DFT results

r2SCAN gives the Ti-Ga-Al compound Ti₂GaAl in #225 a ρ of 5.07 g cm⁻³, a formation energy ΔE_cp relative to the most competing phases of 183 meV/atom, a cohesion energy of 4.26 eV/atom and a DOS(E_F) of 1.08 per eV per atom. r2SCAN gives the (201) surface of OsSSe in #198 a surface energy per unit area of 1.6 J m⁻².